Calculated properties

Formula	Symmetry	System	Functional	Remark	Result
Zr3Ta3Al2C4	P-3m1, #164	nitrogen on the carbon site (site 2 of 2), 25% N	DFT (LDA)	-	density of states within about 0.4 eV of the Fermi energy 0.347 states/eV per atom
Pr2Ni2I	P63/mmc	-	DFT-PBE	-	density of states within about 0.4 eV of the Fermi energy 2.782 states/eV per atom; near-E_F spin polarization 73.62 %; maximum local spin moment 2.276 Bohr magnetons
YC6	P6_3/mmc, #194	neutral interstitial carbon, 42-atom cell	DFT-PBE	-	density of states within about 0.4 eV of the Fermi energy 0.201 states/eV per atom
SnSi3	P2_1/m, #11	bismuth on the tin site, 1 in 8	AM05	-	density of states within about 0.4 eV of the Fermi energy 0.219 states/eV per atom
TiBr3	R-3	neutral O interstitial, 32-atom cell	DFT (r2SCAN)	doubtful: the average over energy may be far from the value at the Fermi level itself, and can even change the other way	density of states within about 0.4 eV of the Fermi energy 0.302 states/eV per atom
Si4C3Ge	Amm2, #38	antimony on the germanium site, 1 in 4	DFT (LDA)	-	density of states within about 0.4 eV of the Fermi energy 0.099 states/eV per atom
Hf3ZnN	Cmcm, #63	-	r²SCAN+rVV10	-	density of states within about 0.4 eV of the Fermi energy 0.537 states/eV per atom
Zr2Ge2PCl	P4mm, #99	-	rSCAN	doubtful	density of states within about 0.4 eV of the Fermi energy 0.193 states/eV per atom
A15 Nb3Pb	Pm-3n, #223	neutral lead-on-niobium antisite, 32-atom cell	DFT-PBE	-	density of states within about 0.4 eV of the Fermi energy 0.836 states/eV per atom
WMoGeSi3	P4mm	neutral Si vacancy (next to 1 Ge, 1 Mo, 4 Si and 4 W), 24-atom cell	DFT (LDA)	-	density of states within about 0.4 eV of the Fermi energy 0.337 states/eV per atom
W2TaMoGe2Si6	I4mm	-	DFT-PBEsol	-	density of states within about 0.4 eV of the Fermi energy 0.249 states/eV per atom; energy relative to the composition-weighted average of WMoGeSi3 and WTaGeSi3 in their P4mm forms 9.806 meV per atom
Ba2AsSbO6	P4/mmm, #123	-	PBE+D3(BJ)	-	density of states within about 0.4 eV of the Fermi energy 0.104 states/eV per atom
cubic ReO3	-	vanadium on the rhenium site, 1 in 8	DFT-PBEsol	doubtful: the k-mesh, or the interpolation on it, may be too coarse	density of states within about 0.4 eV of the Fermi energy 0.206 states/eV per atom
Co2PtNi	Pmmm, #47	-	rev-vdW-DF2	-	density of states within about 0.4 eV of the Fermi energy 1.205 states/eV per atom; near-E_F spin polarization -63.85 %; maximum local spin moment 1.735 Bohr magnetons
Pt4GeSi3	Pm, #6	neutral silicon-on-platinum antisite (site 4 of 4), 32-atom cell	DFT-PBEsol	-	density of states within about 0.4 eV of the Fermi energy 0.295 states/eV per atom
FeAl2B6	C2/m, #12	neutral boron monovacancy (site 1 of 3), 27-atom cell	optB88-vdW	-	density of states within about 0.4 eV of the Fermi energy 0.310 states/eV per atom; near-E_F spin polarization -7.46 %; net spin magnetisation per cell 4.845 Bohr magnetons; maximum local spin moment 1.679 Bohr magnetons